[ωB97X-D3(BJ)] transition state of the gas-phase reaction Ru(chd)(CO)2 + Si(OOH)(OSiH3)3 → RuH(OOSi(OSiH3)3)(chd)(CO)2, singlet path; second reactant: a molecular model of a hydroperoxide; surface modeled: silica; chd: 1,3-cyclohexadiene: H-O distance (breaking bond) = 1.45 Å, H-O Mayer bond order (breaking bond) = 0.24, Ru-H distance (forming bond) = 1.61 Å, Ru-H Mayer bond order (forming bond) = 0.59, Ru-O distance (forming bond) = 2.18 Å, Ru-O Mayer bond order (forming bond) = 0.38
[ωB97M-V//r2SCAN+rVV10] amorphous Si3N4 surface with 4.3 NH2 nm⁻² and 4.3 NH nm⁻², inhibitor layer of pinacolborane (bound by HBpin + H* → BC6H12O2* + H2), 1.16 nm² surface unit cell (remark: r2SCAN+rVV10 missed its lab check on layers' densities and losses; one patch of a glass that a learned potential made; the slab has a lower form): reaction energy per added molecule (from 0 to 0.9 per nm²) = -1.27 eV, reaction energy per added molecule (from 0.9 to 1.7 per nm²) = -1.29 eV, reaction energy per added molecule (from 1.7 to 2.6 per nm²) = -0.95 eV